First-principles data

Heusler MnRh$_{2}$Al(110) surface (8.4 Å thick) was studied in r²SCAN, where its average nearest-neighbor distance equals 2.557 Å, its film thickness (nucleus to nucleus) equals 6.546 Å and its shortest interatomic distance equals 2.524 Å. Within r²SCAN, Rh$_{2}$Ga$_{2}$Ge(10$\bar{1}$0) surface [P$\bar{3}$m1] (10.7 Å thick) is found to have an average nearest-neighbor distance of 2.479 Å, a film thickness (nucleus to nucleus) of 9.381 Å and a shortest interatomic distance of 2.393 Å. Within r²SCAN, the (001) surface of AgAl [Pmmn] (4.7 Å film) is found to have an average nearest-neighbor distance of 2.636 Å, a film thickness (nucleus to nucleus) of 3.466 Å and a shortest interatomic distance of 2.636 Å. VTiSi$_{4}$(110) surface [F222] (6.0 Å thick) was studied in GGA-PBEsol, where its average nearest-neighbor distance equals 2.443 Å, its film thickness (nucleus to nucleus) equals 5.182 Å and its shortest interatomic distance equals 2.418 Å. Within r²SCAN, the (010) surface of Y2Al [Pnma] (7.6 Å film) is found to have an average nearest-neighbor distance of 3.108 Å, a film thickness (nucleus to nucleus) of 5.393 Å and a shortest interatomic distance of 2.989 Å. Within r²SCAN, Ca$_{2}$LaRh(110) surface [Cmcm] (11.2 Å thick) is found to have an average nearest-neighbor distance of 2.742 Å, a film thickness (nucleus to nucleus) of 10.55 Å and a shortest interatomic distance of 2.361 Å. Within r²SCAN, the (100) surface of AgCu3 [P4/nmm] (6.8 Å film) is found to have an average nearest-neighbor distance of 2.493 Å, a film thickness (nucleus to nucleus) of 5.655 Å and a shortest interatomic distance of 2.395 Å. TaNi$_{2}$Al$_{3}$(110) surface [P4/mmm] (8.1 Å thick) was studied in r²SCAN, where its average nearest-neighbor distance equals 2.482 Å, its film thickness (nucleus to nucleus) equals 6.205 Å and its shortest interatomic distance equals 2.384 Å. Within r²SCAN, Mg$_{5}$Pd$_{4}$Ni(101) surface [P4/mmm] (11.8 Å thick) is found to have an average nearest-neighbor distance of 2.660 Å, a film thickness (nucleus to nucleus) of 11.32 Å and a shortest interatomic distance of 2.560 Å. Within HSE, the (11-20) surface of CdS [R3m] (4.1 Å film) is found to have an average nearest-neighbor distance of 2.460 Å, a film thickness (nucleus to nucleus) of 2.450 Å and a shortest interatomic distance of 2.457 Å. Within HSE, Cs$_{2}$BaSn$_{2}$S$_{4}$(010) surface [C2/m] (8.3 Å thick) is found to have an average nearest-neighbor distance of 2.712 Å, a film thickness (nucleus to nucleus) of 7.704 Å and a shortest interatomic distance of 2.418 Å. Nb$_{2}$CrMn(110) surface [Fm$\bar{3}$m] (6.5 Å thick) was studied in r²SCAN, where its average nearest-neighbor distance equals 2.629 Å, its film thickness (nucleus to nucleus) equals 4.635 Å and its shortest interatomic distance equals 2.603 Å.